Calculated properties

| formula | symmetry | functional | volume per atom [Å^3/atom] |
|---|---|---|---|
| Ti6Al2O | Fm-3m | DFT-HSE06 | 14.9 |